Calculated properties

Calculations on Nb3O5 (Cc, monoclinic) with PBEsol+U yield a second-order elastic constant C44 of 28.2 GPa, a second-order elastic constant C55 of 55.1 GPa, a second-order elastic constant C66 of 57.3 GPa, a second-order elastic constant C15 of 27.5 GPa, a second-order elastic constant C25 of -22.3 GPa and a second-order elastic constant C35 of -9.4 GPa. Calculations on CaAl2SiN4 (Pmn2_1, orthorhombic) with r2SCAN yield a second-order elastic constant C11 of 304 GPa, a second-order elastic constant C12 of 158 GPa, a second-order elastic constant C13 of 115 GPa, a second-order elastic constant C22 of 263 GPa, a second-order elastic constant C23 of 76.7 GPa and a second-order elastic constant C33 of 364 GPa. Calculations on AgMg2InSe4 (Cm) with r²SCAN+rVV10 and r²SCAN yield a second-order elastic constant C44 of 13.1 GPa, a second-order elastic constant C55 of 15.5 GPa, a second-order elastic constant C66 of 11.8 GPa, a second-order elastic constant C15 of 5.5 GPa, a second-order elastic constant C25 of -0.3 GPa and a second-order elastic constant C35 of 1.0 GPa. With r2SCAN, we obtain for CaSbF5 (Cc, monoclinic) a second-order elastic constant C44 of 18.2 GPa, a second-order elastic constant C55 of 24.5 GPa, a second-order elastic constant C66 of 2.1 GPa, a second-order elastic constant C15 of 20.6 GPa, a second-order elastic constant C25 of -11.1 GPa and a second-order elastic constant C35 of -4.8 GPa. With r²SCAN and HSE06, we obtain for CuP3O9 (Cc, monoclinic) a second-order elastic constant C44 of 50.6 GPa, a second-order elastic constant C55 of 54.5 GPa, a second-order elastic constant C66 of 65.0 GPa, a second-order elastic constant C15 of -15.0 GPa, a second-order elastic constant C25 of 1.3 GPa and a second-order elastic constant C35 of -3.6 GPa. With r²SCAN+U and HSE06, we obtain for ZnMn2GeO6 (R3, rhombohedral) a second-order elastic constant C15 of 1.1 GPa. Calculations on calcium pyroniobate (Ca2Nb2O7) (P2_1, monoclinic) with r2SCAN yield a second-order elastic constant C46 of -0.2 GPa. Calculations on BeSiAsP (Cc, monoclinic) with r2SCAN yield a second-order elastic constant C44 of 85.3 GPa, a second-order elastic constant C55 of 85.2 GPa, a second-order elastic constant C66 of 52.8 GPa, a second-order elastic constant C15 of 0.0 GPa, a second-order elastic constant C25 of 0.0 GPa and a second-order elastic constant C35 of -1.1 GPa.